DFT results

Q: What does r2SCAN on HSE06 geometries give for Re on Zn's site in wurtzite ZnO (P63mc) (charge +2, spin 3/2, about Cs symmetry, nucleus: Zn with 4 O at 1.96 to 2.07 Å, 3.47 Å from the atom with the most spin, mean of 2 alike)?
A: The quadrupole coupling eQVzz/h of ⁶⁷Zn is 11.5 MHz and the net spin on the atom (in its Voronoi cell) is 0.009 electrons.